crystal & case & functional & remark & result \\
\hline
splitting of chemisorbed CH3CH(CH3)NH into adsorbed CH3CH(CH3)N and a hydrogen adatom on Al-terminated Ni2Al3(10-11) & - & rev-vdW-DF2 & not checked against measurements & surface reaction energy ΔE, each adsorbate in its own cell -0.03 eV \\
amorphous SiOₓ with x = 1.75 (modelled as Si40O70) & reaction Si-Si + HCl → Si-Cl + H-Si of one molecule with one Si-Si bond, mean over 3 typical bonds & rev-vdW-DF2 on r2SCAN+rVV10 geometries & the same calculation in r2SCAN+rVV10 missed its lab check on reaction energies; the glass is a bond-switching model; many such bonds gave no path & energy of reaction from the separated gas molecule and glass, negative when energetically favored 0.42 eV \\
H transfer to the surface (SiH4* → SiH3* + H*) on the Si-terminated NbSi2(10-12) slab with a preadsorbed Br layer of 6.5 atoms nm⁻² & simulation cell of 1.53 nm² in the surface plane & r2SCAN+rVV10//rev-vdW-DF2 & not checked against measurements; the surface itself rearranges & surface reaction energy ΔE, each adsorbate in its own cell -0.28 eV \\
GaF3(01-12) at its fivefold site & ligand transfer F* + AlCl3 → Cl* + AlFCl2, which hands Cl to a top Ga atom (originally bonded to 5 F), 2.01 nm² cell & r2SCAN+rVV10 & not checked against measurements; the ligand ends on another atom & ΔE from the most strongly bound state found to the isolated products 2.69 eV \\
borophosphosilicate glass with three B and two P to 14 Si (modelled as Si28B6P4O75) & reaction Si-O + CH3OH → Si-OCH3 + H-O of one molecule with one Si-O bond, at one 1.6 Å bond picked as typical, with the attacked Si bonded to 4 O, and the leaving O to 2 Si at an angle of 138° to the bond & r2SCAN on r2SCAN+rVV10 geometries & the same calculation in r2SCAN+rVV10 missed its lab check on reaction energies; the glass is a bond-switching model & energy of reaction from the separated gas molecule and glass, negative when energetically favored 0.84 eV \\
bond-breaking step that turns adsorbed SiFI into adsorbed SiF plus iodine adatom on Si/Ti-terminated Ti5Si3(0001) & - & optB88-vdW//rev-vdW-DF2 & not checked against measurements; the program warned about an electronic state & surface reaction energy ΔE, each adsorbate in its own cell -0.85 eV \\
Ti(0001) bearing 0.8 terrace Br per nm² & etch step *Ti + *Br → TiBr(g) (the Ti is an adatom, and takes Br from the terrace), lateral cell area of 1.19 nm² & RPBE//r2SCAN+rVV10 & not checked against measurements; its electronic state is in doubt; r2SCAN+rVV10's magnetism here may be an artefact & reaction energy to the adsorbed products, before desorption 0.00 eV \\
dissociation step *CH3C(C)NH → *CH3CNH + *C on the (111) facet of Pt & - & rev-vdW-DF2 & not checked against measurements & surface reaction energy ΔE, each adsorbate in its own cell -0.14 eV \\
CH3N(CH3)CH2CHN(CH3)CH3* → CH3N(CH3)CHCH2* + N(CH3)2* on Al-terminated NiAl(100) & - & r2SCAN+rVV10//rev-vdW-DF2 & not checked against measurements & surface reaction energy ΔE, each adsorbate in its own cell -1.54 eV \\
clean zincblende ZnS(110) & etch step (*F)(*S)(*SH)ZnF → the surface without it + ZnF2(g) (ZnF2 leaving; once the site has reacted with 2 HF), lateral cell area of 1.22 nm² & HSE06-D3(BJ)//r2SCAN+rVV10 & not checked against measurements & reaction energy including product desorption 1.63 eV \\
reaction Cu(hfac)(cod)* → Cu(cod)* + hfac* on Al/Cu-terminated θ-CuAl2(101) & cod: 1,5-cyclooctadiene, hfac: hexafluoroacetylacetonate & optB88-vdW//rev-vdW-DF2 & this method puts whole depositions too far uphill; the surface itself rearranges & surface reaction energy ΔE, each adsorbate in its own cell -0.45 eV \\
fluorine-terminated m-HfO2(-111) with a F surface density of 18.3 nm⁻² & etch step *HfF4 + *O + HF(g) + H2O(g) → *HfF4-F + *O-H + H2O(g) (HF splitting its H-F bond over HfF4 and O, with H2O as the proton's relay), site with one Hf atom initially bonded to three O (1.96, 1.98, 2.22 Å) and four F (2.01, 2.05, 2.14, 2.34 Å), 1.31 nm² surface cell & rev-vdW-DF2//r2SCAN+rVV10 & not checked against measurements; an adsorbed atom ends beneath the surface; other bonds change too; the surface is metastable, as it has a lower form & E_rxn at the best site found, isolated reactants to isolated products -0.17 eV \\
the reaction AlCl3F* → AlCl2F* + Cl* on Al/Ru-terminated RuAl(110) & - & rev-vdW-DF2 & this method puts whole depositions too far uphill & surface reaction energy ΔE, each adsorbate in its own cell -0.42 eV \\
the reaction CHC* → CH* + C* on Al/Cu-terminated η2-CuAl(001) (axes b < c < a) & - & rev-vdW-DF2 & not checked against measurements & surface reaction energy ΔE, each adsorbate in its own cell 0.18 eV \\
the reaction SiH3Cl* → SiH3* + Cl* on Co/Si-terminated CoSi(100) precovered with 0.6 iPr-dad per nm² & 1.56 nm² cell, iPr-dad: 1,4-diisopropyl-1,4-diazabutadiene & r2SCAN+rVV10//rev-vdW-DF2 & not checked against measurements; it may split as it lands; the energy of spin polarization is rev-vdW-DF2's; the slab's lower magnetic state isn't used & surface reaction energy ΔE, each adsorbate in its own cell -0.31 eV \\
reaction AlH3(N(CH3)3)* → AlH2(N(CH3)3)* + H* on Al-terminated D023-ZrAl3(110) & - & RPBE//rev-vdW-DF2 & this method puts whole depositions too far uphill & surface reaction energy ΔE, each adsorbate in its own cell -0.13 eV \\
reaction HI* → H* + I* on Mo(110) precovered with 2.3 (Cp) per nm² & simulation cell of 1.75 nm² in the surface plane & RPBE//rev-vdW-DF2 & not checked against measurements & surface reaction energy ΔE, each adsorbate in its own cell -2.45 eV \\
reaction SiHCl3* → SiHCl2* + Cl* on Si-terminated tetragonal MoSi2(112) precovered with 3.6 (Cp) per nm² & simulation cell of 1.65 nm² in the surface plane & r2SCAN+rVV10//rev-vdW-DF2 & not checked against measurements; the layer rearranges into a higher form than its reference, and a lower one may exist; the search may have missed a lower arrangement of the layer & surface reaction energy ΔE, each adsorbate in its own cell 0.08 eV \\
amorphous SiO2 with 4.1 OH per nm² & reaction O-H* + O-PO(OMe)2* → (O)2PO(OMe)* + MeOH (later ligand exchange; following O-H* + PO(OMe)3 → O-PO(OMe)2* + MeOH; the grafted P is bonded to one O of the surface), 1.45 nm² cell & r2SCAN+rVV10 & not checked against measurements; one patch of a glass that a learned potential made & reaction energy to the separated products 0.86 eV; best-site reaction energy to the separated products 0.71 eV; reaction energy to the adsorbed products, before desorption 0.48 eV; E_des of the gas-phase product 0.38 eV \\
reaction HfCp2* → Hf(Cp)* + (Cp)* on Si-terminated HfSi(210) (axes b < c < a) & - & RPBE//rev-vdW-DF2 & this method puts whole depositions too far uphill & surface reaction energy ΔE, each adsorbate in its own cell -0.43 eV \\
H–I bond scission in adsorbed HI to give adatoms on chlorine-precovered Ir(111) (7.8 Cl atoms/nm²) & simulation cell of 1.03 nm² in the surface plane & rev-vdW-DF2 & not checked against measurements; the layer rearranges into a higher form than its reference, and a lower one may exist; the search may have missed a lower arrangement of the layer & surface reaction energy ΔE, each adsorbate in its own cell -0.79 eV \\
hydroxylated α-phase Al2O3(0001) at 15.3 bridging OH per nm² & reaction O-H* + O-W(NtBu)2(NMe2)* → (O)2W(NtBu)2* + HNMe2 (later ligand exchange; following O-H* + W(NtBu)2(NMe2)2 → O-W(NtBu)2(NMe2)* + HNMe2; the grafted W is bonded to one O and two OH of the surface), periodic cell with a 1.37 nm² cross section & HSE06-D3(BJ)//r2SCAN+rVV10 & not checked against measurements; other bonds change too & reaction energy to the separated products 1.49 eV; E_des of the gas-phase product 1.48 eV \\
SrTiO3 in non-crystalline form & reaction Sr-O + HCl → Sr-Cl + H-O of one molecule with one Sr-O bond, lowest of all such bonds tested & r2SCAN+rVV10 & this method missed its lab check on reaction energies; a learned potential made the glass; the search is unsure in glasses with a metal; the attacked bond doesn't fully break & energy of reaction from the separated gas molecule and glass, negative when energetically favored -2.09 eV \\
reaction SiH2SiH2* → 2 SiH2* on Si-terminated Mo3Si(110) precovered with 17.7 F per nm² & simulation cell of 1.35 nm² in the surface plane & RPBE//rev-vdW-DF2 & not checked against measurements; the surface itself rearranges; only a state on top of the layer, and a chemisorbed one may have been missed; the layer rearranges into a higher form than its reference, and a lower one may exist; an adsorbed state may be short-lived & surface reaction energy ΔE, each adsorbate in its own cell 1.70 eV \\